DFT results

compound & space group & case & functional & remark & surface energy [J/m2] \\
\hline
rhombohedral PbSn$_{15}$S$_{32}$(02-21) slab & R-3m & - & DFT-r2SCAN & - & 0.38 \\
monoclinic CdIn$_{4}$Sb$_{4}$Se(3 0 -2) slab & Cm & - & r²SCAN+rVV10 & - & 0.52 \\
CuFeO3 & R-3 & (01-12) surface & r²SCAN+U+rVV10 & - & 1.34 \\
MnAs2O6 & P-31m & (10-11) surface & r²SCAN+U & - & 0.96 \\
orthorhombic CaGa$_{2}$S$_{4}$(0 0 1) slab & Imma & - & DFT-r2SCAN & perhaps lowered by a distortion & 0.60 \\
rhombohedral Cu$_{2}$MoBr$_{6}$(10-17) slab & R-3 & - & r²SCAN+rVV10 & - & 0.20 \\
hexagonal Hf$_{2}$PdAl$_{3}$(11-22) slab & P6$_{3}$/mmc & - & DFT-r2SCAN & - & 1.97 \\
HfGe2 & Cmcm & (001) surface & DFT-r2SCAN & - & 1.16 \\
monoclinic Cs$_{4}$Cu$_{3}$F$_{10}$(0 0 1) slab & C2/m & - & r²SCAN+U+rVV10 & - & 0.37 \\
tetragonal Ti$_{2}$Nb$_{3}$Mo$_{4}$(1 0 1) slab & I4/mmm & - & DFT-r2SCAN & - & 2.53 \\
rhombohedral ZnAlAsSe(01-18) slab & R3m & - & r²SCAN+rVV10 & - & 0.78 \\
hexagonal Zr$_{5}$Sn$_{3}$O(10-11) slab & P6$_{3}$/mcm & - & DFT-r2SCAN & - & 1.52 \\